formula, symmetry, case, functional, remark, surface energy γ [J/m2], experiment
Al3GaN4(010) slab, Cm, film 4.7 angstroms in thickness, DFT-PBEsol, -, 2.4, -
AlZr2(101) slab, I4/mcm, film 4.2 angstroms in thickness, DFT-PBE, -, 1.7, -
SnSiO4(010) slab, Cmmm, film 12.9 angstroms in thickness, DFT-PBEsol, -, 1.2, -
CSi3(11-20) slab, R3m, film 5.0 angstroms in thickness, MACE-MPA-0 (machine-learned potential), -, 1.1, -
rutile GeO2(100) slab, -, film 8.9 angstroms in thickness, PBE+D3(BJ), doubtful: it includes the strain energy of another functional's geometry, 1.2, -
Ti2Ga, P63/mmc, "(11-20) surface, 9.0 Å film", DFT-PBEsol, -, 2.0, -
hexagonal NbSi2(0001) slab, -, film 6.6 angstroms in thickness, revPBE, doubtful: it includes the strain energy of another functional's geometry, 2.1, -
MgCdHgTe3, Imm2, "(010) surface, 4.6 Å film", DFT-PBEsol, -, 0.2, -
Y2ClF(11-20) slab, R3m, film 7.4 angstroms in thickness, DFT (LDA), doubtful: it includes the strain energy of another functional's geometry, 0.8, -
NiCoO2, R-3m, "(11-20) surface, 7.0 Å film", DFT (r2SCAN), doubtful: it includes the strain energy of another functional's geometry, 1.7, -
TaAs(100) slab, I41md, film 8.6 angstroms in thickness, PET-OMat-S+D3(BJ) (machine-learned potential), -, 2.9, -
chalcopyrite SnMgAs2(110) slab, -, film 6.5 angstroms in thickness, PET-OMat-S (machine-learned potential), -, 0.6, -
WMoN, R3m, "(11-20) surface, 4.3 Å film", PET-MAD-S 1.6 (machine-learned potential), -, 3.2, -
ZB InAs(110) slab, -, film 4.3 angstroms in thickness, DFT-PBEsol, -, 0.5, "surface energy = 0.43 J/m² (single crystal, (110) face, indentation)"
W2TaTi(010) slab, Cmm2, film 9.0 angstroms in thickness, DFT (r2SCAN), doubtful: it includes the strain energy of another functional's geometry, 2.8, -
L10 AgAu(110) slab, P4/mmm, film 10.3 angstroms in thickness, PW91, -, 1.1, -
r-Al2Ti(001) slab, -, film 17.9 angstroms in thickness, DFT-PBE, -, 1.6, -
ε-FeSi-type NiSi(001) slab, -, film 11.2 angstroms in thickness, MACE-MPA-0 (machine-learned potential), -, 1.2, -
alpha-WO3(100) slab, P4/ncc, film 13.2 angstroms in thickness, DFT-PBEsol, -, 1.0, -
SrEuO2(110) slab, P4/mmm, film 7.7 angstroms in thickness, DFT (r2SCAN), doubtful: it includes the strain energy of another functional's geometry, 0.6, -
Al2AsSb(11-20) slab, R3m, film 10.5 angstroms in thickness, SevenNet-0 (machine-learned potential), -, 0.5, -
TlSbTe2, R-3m, "(11-20) surface, 6.7 Å film", DFT-PBE, -, 0.4, -
CrTaC2(11-20) slab, P-6m2, film 7.2 angstroms in thickness, PW91, doubtful: it includes the strain energy of another functional's geometry, 1.5, -
PtTe(10-10) slab, P63/mmc, film 14.6 angstroms in thickness, PET-OMat-S (machine-learned potential), -, 0.3, -